Calculations on YAu5 in F-43m with DFT (PBEsol) yield a density of states N(E) averaged over approximately E_F ± 0.4 eV of 0.482 states/eV per atom, a G_Hill of 37.29 GPa, a VRH-averaged elastic modulus E of 103.0 GPa, an elastic stiffness coefficient c11 of 186.6 GPa, an elastic stiffness coefficient c12 of 124.1 GPa and an elastic stiffness coefficient c44 of 41.95 GPa.
Calculations on a neutral F interstitial in SnHfGe2O7 in C2 (33-atom cell) with r2SCAN+D3(BJ) yield a net spin magnetic moment per cell of 1 μ_B and a max. atomic spin moment m_s of 0.227 μ_B.
Calculations on the InGa2AlP4 (11-20) surface in P3m1, no. 156 (thickness t = 7.8 Å) with HSE06 hybrid DFT yield an avg. NN distance r_NN of 2.351 angstrom, a film thickness (nucleus to nucleus) of 6.713 angstrom and a minimum interatomic distance of 2.294 angstrom.
With SCAN+rVV10, we obtain for RbHgF2Br in P21/m, no. 11 (remark: doubtful) a m_h* (harmonic average over directions) of 5.809 m_e.
Calculations on P_As (next to 6 Cr and 3 Pd) in CrPdAs in P-62m, no. 189 (dopant: P, 16.7%) with DFT-LDA yield a density of states N(E) averaged over approximately E_F ± 0.4 eV of 0.655 states/eV per atom, a spin polarisation in the vicinity of the Fermi level of 24.53 %, a net spin magnetic moment per cell of 17.09 μ_B and a max. atomic spin moment m_s of 2.512 μ_B.
With PET-OMat-S (machine-learned potential), we obtain for Sc3PdNi2 in P4/mmm, no. 123 (remark: without LO-TO splitting) a highest optical phonon frequency at Γ of 246 cm-1.
With vdW-DF-cx, we obtain for Zr2SeTe3 in Pm, no. 6 a density of states N(E) averaged over approximately E_F ± 0.4 eV of 0.266 states/eV per atom.
With HISS, we obtain for the In3GaPSb3 (11-20) surface in R3m, no. 160 (thickness t = 6.6 Å) a theoretical E_g (direct) of 1.203 eV.
With BEEF-vdW, we obtain for TaRu3Co2Al4 in Amm2, no. 38 a density of states N(E) averaged over approximately E_F ± 0.2 eV of 0.346 states/eV per atom and a spin polarisation in the vicinity of the Fermi level of -1.12 %.
With HSE06 hybrid DFT, we obtain for a freestanding sheet of Hf2SnSe6 a valence band maximum below the vacuum level of 6.41 eV.
With r2SCAN meta-GGA, we obtain for the (11-20) surface of Fe3CoNi in R3m (4.9 Å film) (remark: not the ground state) a density of states N(E) averaged over approximately E_F ± 0.2 eV of 0.763 states/eV per atom, a spin polarisation in the vicinity of the Fermi level of -60.64 % and a max. atomic spin moment m_s of 3.160 μ_B.
Calculations on Co_Ir in L12 NbIr3 (dopant: Co, 4.17%) with DFT (PBEsol) yield a density of states N(E) averaged over approximately E_F ± 0.4 eV of 0.469 states/eV per atom.